Simulation summary

| compound | space group | case | functional | remark | result |
|---|---|---|---|---|---|
| LuAg2O4 | I41/a | - | DFT (PBEsol) | doubtful: the cells may be in different spin or electronic states, so their differences needn't come from the stated change | DOS near EF (about ±0.4 eV) 0.524 states/eV per atom |
| Fe₈Pt₆CoPd | P1̄ | under 5 GPa | DFT (PBEsol) | - | DOS near EF (about ±0.4 eV) 0.894 states/eV per atom; spin polarisation in the vicinity of the Fermi level -21.31 %; max. atomic spin moment ms 2.846 μB |
| Ti2ZrPd4Ge2Si2 | Immm | - | hybrid DFT (HSE06) | - | DOS near EF (about ±0.4 eV) 0.325 states/eV per atom |
| HfZr₂Ni₄Ge₄ | Immm | +0.5% uniaxial strain parallel to [100] | hybrid DFT (HSE06) | - | DOS near EF (about ±0.4 eV) 0.298 states/eV per atom; E_strained − E_unstrained 0.262 meV/atom; uniaxial stress (tension positive) 1.127 GPa |
| TaW₃Se₇Te | P3m1 | - | DFT-LDA | - | DOS near EF (about ±0.4 eV) 0.268 states/eV per atom |
| SrCu₄Sn₂ | I4/mcm | - | PBEsol+D3 | - | DOS near EF (about ±0.4 eV) 0.286 states/eV per atom |
| Ag₄Al₃GaTe₈ | Cm | -1.5% uniaxial strain parallel to [001] | AM05 | - | DOS near EF (about ±0.4 eV) 0.096 states/eV per atom |
| HfCoSi | Pnma | - | optB88-vdW | - | DOS near EF (about ±0.4 eV) 0.679 states/eV per atom |